{"compound": "beta-silicon nitride", "system": "Ag replacing Si (Ag(Si)), best-case growth conditions for incorporation, μ_Ag = 0 eV and μ_Si = -1.6 eV with the elemental standard states as zero", "method": "r2SCAN with HSE06 band edges", "remark": "not converged with the cell's size; an unsure finite-size correction; not checked against measurements", "E_f(q = -3, E_F = E_VBM) [eV]": 15.90}
{"compound": "wurtzite ZnO with Li on 8.33% of the cation sites and In on 8.33% of the cation sites", "system": "stress-free, one quasi-random Zn40Li4In4O48 cell, single domain", "method": "LDA", "remark": "the same calculation in r2SCAN+rVV10 missed its lab check; the gap is narrow, which makes responses unsure", "piezo coefficient d33 [pm/V]": 15.9, "piezo coefficient d31 [pm/V]": -7.6, "piezo coefficient d15 [pm/V]": -15.4, "piezoelectric strain coefficient d33,f of a laterally clamped film, along c [pm/V]": 7.20}